Calculated properties

BaLa2Co [P-3m1]
functional: HSE06
density of states within about 0.4 eV of the Fermi level: 0.862 states/eV per atom
shear modulus (Hill average): 8.88 GPa
Young's modulus (Hill average): 23.42 GPa
elastic constant C11: 45.44 GPa
elastic constant C12: 18.74 GPa
elastic constant C13: 9.78 GPa

Au1 Sc4 Zn3 [P4/mmm, tetragonal]
functional: r²SCAN+SOC
density of states within about 0.4 eV of the Fermi level: 0.651 states/eV per atom

Sc5CO5 [C2/m], neutral O vacancy (site 3 of 3), 33-atom cell
functional: TM
density of states within about 0.4 eV of the Fermi level: 0.202 states/eV per atom

CsCl-type YbPd, neutral Pd on the Yb site, 32-site supercell
functional: PBEsol
remark: doubtful: the average over energy may be far from the value at the Fermi level itself, and can even change the other way
density of states within about 0.4 eV of the Fermi level: 7.868 states/eV per atom